DFT results

compound & space group & functional & result \\
\hline
CaPtH₆ & F-43m, #216 & r2SCAN, harmonic & lowest Γ-point optical phonon frequency (r2SCAN, negative if imaginary) 166 cm⁻¹; highest Γ-point phonon frequency without LO-TO splitting (r2SCAN) 2168 cm⁻¹; r2SCAN minimum phonon frequency ω$_{min}$ over cell-doubling modes (< 0 if imaginary) 43 cm⁻¹; frequency of the most unstable phonon mode from r2SCAN (negative, or 0 if all modes are stable) 0 cm⁻¹; r²SCAN maximum phonon frequency ω$_{max}$ 2169 cm⁻¹; ⟨ω$_{ph}$⟩ (r2SCAN) 910 cm⁻¹ \\
gamma′-TiNi$_{3}$ & - & r2SCAN, harmonic & lowest Γ-point optical phonon frequency (r2SCAN, negative if imaginary) 205 cm⁻¹; highest Γ-point phonon frequency without LO-TO splitting (r2SCAN) 279 cm⁻¹; r2SCAN minimum phonon frequency ω$_{min}$ over cell-doubling modes (< 0 if imaginary) 136 cm⁻¹; frequency of the most unstable phonon mode from r2SCAN (negative, or 0 if all modes are stable) 0 cm⁻¹; r²SCAN maximum phonon frequency ω$_{max}$ 293 cm⁻¹; ⟨ω$_{ph}$⟩ (r2SCAN) 212 cm⁻¹ \\
Be$_{7}$BO$_{7}$N & P3m1 & r2SCAN, harmonic & lowest Γ-point optical phonon frequency (r2SCAN, negative if imaginary) 129 cm⁻¹; highest Γ-point phonon frequency without LO-TO splitting (r2SCAN) 1104 cm⁻¹; r2SCAN minimum phonon frequency ω$_{min}$ over cell-doubling modes (< 0 if imaginary) 66 cm⁻¹; frequency of the most unstable phonon mode from r2SCAN (negative, or 0 if all modes are stable) 0 cm⁻¹; r²SCAN maximum phonon frequency ω$_{max}$ 1171 cm⁻¹; ⟨ω$_{ph}$⟩ (r2SCAN) 655 cm⁻¹ \\
LiCaP & P6$_{3}$/mmc & r2SCAN, harmonic & lowest Γ-point optical phonon frequency (r2SCAN, negative if imaginary) 109 cm⁻¹; highest Γ-point phonon frequency without LO-TO splitting (r2SCAN) 465 cm⁻¹; r2SCAN minimum phonon frequency ω$_{min}$ over cell-doubling modes (< 0 if imaginary) -63 cm⁻¹; frequency of the most unstable phonon mode from r2SCAN (negative, or 0 if all modes are stable) -63 cm⁻¹; r²SCAN maximum phonon frequency ω$_{max}$ 497 cm⁻¹ \\
scandium oxybromide (ScOBr) & R$\bar{3}$m & r2SCAN+D4, harmonic & lowest Γ-point optical phonon frequency (r2SCAN, negative if imaginary) 83 cm⁻¹; highest Γ-point phonon frequency without LO-TO splitting (r2SCAN) 570 cm⁻¹; r2SCAN minimum phonon frequency ω$_{min}$ over cell-doubling modes (< 0 if imaginary) 15 cm⁻¹; frequency of the most unstable phonon mode from r2SCAN (negative, or 0 if all modes are stable) 0 cm⁻¹; r²SCAN maximum phonon frequency ω$_{max}$ 644 cm⁻¹; ⟨ω$_{ph}$⟩ (r2SCAN) 276 cm⁻¹ \\
NaBaAlWO$_{6}$ & P4/nmm & r2SCAN, harmonic & lowest Γ-point optical phonon frequency (r2SCAN, negative if imaginary) 103 cm⁻¹; highest Γ-point phonon frequency without LO-TO splitting (r2SCAN) 904 cm⁻¹; r2SCAN minimum phonon frequency ω$_{min}$ over cell-doubling modes (< 0 if imaginary) 62 cm⁻¹; frequency of the most unstable phonon mode from r2SCAN (negative, or 0 if all modes are stable) 0 cm⁻¹; r²SCAN maximum phonon frequency ω$_{max}$ 947 cm⁻¹; ⟨ω$_{ph}$⟩ (r2SCAN) 354 cm⁻¹ \\
potassium monoxide (K$_{2}$O) & Pnma & r2SCAN, harmonic & lowest Γ-point optical phonon frequency (r2SCAN, negative if imaginary) 66 cm⁻¹; highest Γ-point phonon frequency without LO-TO splitting (r2SCAN) 330 cm⁻¹; r2SCAN minimum phonon frequency ω$_{min}$ over cell-doubling modes (< 0 if imaginary) 40 cm⁻¹; frequency of the most unstable phonon mode from r2SCAN (negative, or 0 if all modes are stable) 0 cm⁻¹; r²SCAN maximum phonon frequency ω$_{max}$ 375 cm⁻¹; ⟨ω$_{ph}$⟩ (r2SCAN) 165 cm⁻¹ \\